Simulation summary

| crystal | symmetry | system | method | remark | result |
|---|---|---|---|---|---|
| fcc copper | - | - | WC | - | N(E) within ~0.2 eV of E<sub>F</sub> 0.299 states/eV per atom; ⟨v<sub>F</sub>⟩ 10.87 10⁵ m/s |
| Co<sub>2</sub>PtNiSi<sub>4</sub> | Pm | - | WC | - | N(E) within ~0.2 eV of E<sub>F</sub> 0.275 states/eV per atom |
| IrCo<sub>2</sub>Ag | P3m1 | - | r²SCAN | - | N(E) within ~0.2 eV of E<sub>F</sub> 0.730 states/eV per atom; ⟨v<sub>F</sub>⟩ 3.718 10⁵ m/s; spin polarisation near the Fermi level -42.66 %; highest spin moment of any atom 2.039 μ_B |
| Zr2SiGe | Pmmm | on the lattice of Ti2SiGe | GGA-PBEsol | - | N(E) within ~0.2 eV of E<sub>F</sub> 0.377 states/eV per atom; ⟨v<sub>F</sub>⟩ 6.262 10⁵ m/s |
| VPd3 | Pm-3m | - | AM05 | not the ground state | N(E) within ~0.2 eV of E<sub>F</sub> 1.216 states/eV per atom; ⟨v<sub>F</sub>⟩ 2.200 10⁵ m/s; spin polarisation near the Fermi level 88.68 %; highest spin moment of any atom 1.458 μ_B |
| β1-trinickel silicide | - | - | MS2 | doubtful | N(E) within ~0.2 eV of E<sub>F</sub> 0.515 states/eV per atom |
| CaZn<sub>2</sub> | Imma | - | LDA | - | N(E) within ~0.2 eV of E<sub>F</sub> 0.498 states/eV per atom |
| delta-WN | P-6m2 | -0.75% uniaxial strain along [11-20] | LDA | - | N(E) within ~0.2 eV of E<sub>F</sub> 0.517 states/eV per atom; ⟨v<sub>F</sub>⟩ 7.037 10⁵ m/s |
| SnGe | Fmmm | +3% biaxial strain in the (001) plane | GGA-PBE | - | N(E) within ~0.2 eV of E<sub>F</sub> 0.465 states/eV per atom; ⟨v<sub>F</sub>⟩ 8.380 10⁵ m/s; strain energy 13.54 meV atom⁻¹; mean in-plane normal stress in the tension-positive convention 2.164 GPa |
| ZrMoS<sub>4</sub> | P-6m2 | - | LDA | doubtful | N(E) within ~0.2 eV of E<sub>F</sub> 0.197 states/eV per atom |
| AlVO<sub>2</sub>Se<sub>2</sub> | P-6m2 | under an applied pressure of 2 GPa | LDA | doubtful | N(E) within ~0.2 eV of E<sub>F</sub> 0.594 states/eV per atom; spin polarisation near the Fermi level -19.57 % |
| CoTiNiAl | Pmmm | constrained to the CoPtNiAl lattice | GGA-PBEsol | - | N(E) within ~0.2 eV of E<sub>F</sub> 0.907 states/eV per atom; ⟨v<sub>F</sub>⟩ 2.909 10⁵ m/s; highest spin moment of any atom 0.000 μ_B; polarization-averaged intraband plasma energy 4.679 eV; orientation-averaged ρλ product 8.005 10⁻¹⁶ Ω m² |
| W3MoCrN5 | P3m1 | +1% uniaxial strain along [0001] | LAK | - | N(E) within ~0.2 eV of E<sub>F</sub> 0.471 states/eV per atom; spin polarisation near the Fermi level 19.64 % |
| Li<sub>3</sub>Ga | Fm-3m | - | GGA-PBEsol | - | N(E) within ~0.2 eV of E<sub>F</sub> 0.393 states/eV per atom; ⟨v<sub>F</sub>⟩ 8.138 10⁵ m/s; shear modulus (VRH average) 17.99 GPa; E<sub>VRH</sub> 44.61 GPa; C<sub>11</sub> 38.07 GPa; C<sub>12</sub> 23.88 GPa |
| VSiC2 | P63mc | -1.5% uniaxial strain along [1-100] | r²SCAN | - | N(E) within ~0.2 eV of E<sub>F</sub> 0.467 states/eV per atom; strain energy 2.806 meV atom⁻¹; tension-positive uniaxial stress -5.422 GPa |
| InPN<sub>2</sub> | P3m1 | - | GGA-PBE | - | N(E) within ~0.2 eV of E<sub>F</sub> 0.229 states/eV per atom; ⟨v<sub>F</sub>⟩ 5.057 10⁵ m/s |
| GdYAs<sub>2</sub> | R-3m | - | r²SCAN | - | N(E) within ~0.2 eV of E<sub>F</sub> 0.073 states/eV per atom; spin polarisation near the Fermi level 37.13 %; highest spin moment of any atom 7.022 μ_B |
| Sn<sub>3</sub>CGe<sub>2</sub> | P3m1 | - | GGA-PBEsol | doubtful | N(E) within ~0.2 eV of E<sub>F</sub> 0.120 states/eV per atom |
| TaNbCo<sub>4</sub> | F-43m | - | GGA-PBE | - | N(E) within ~0.2 eV of E<sub>F</sub> 1.537 states/eV per atom |
| NaTi<sub>2</sub>CAs | P4mm | - | r²SCAN | doubtful | N(E) within ~0.2 eV of E<sub>F</sub> 0.280 states/eV per atom |
| Nb<sub>2</sub>Se<sub>5</sub> | I4/mmm | under an applied pressure of 4 GPa | AM05 | - | N(E) within ~0.2 eV of E<sub>F</sub> 0.465 states/eV per atom |
| MoReTe<sub>4</sub> | P-6m2 | - | LDA (VWN) | - | N(E) within ~0.2 eV of E<sub>F</sub> 0.667 states/eV per atom; highest spin moment of any atom 0.001 μ_B |
| Pt<sub>2</sub>SbAs | P-6m2 | +2% (0001) biaxial strain | r²SCAN | doubtful: the average over energy may be far from the value at the Fermi level itself, and can even change the other way | N(E) within ~0.2 eV of E<sub>F</sub> 0.432 states/eV per atom |
| tantalum | Fm-3m | - | r²SCAN | - | N(E) within ~0.2 eV of E<sub>F</sub> 1.100 states/eV per atom; ⟨v<sub>F</sub>⟩ 5.862 10⁵ m/s |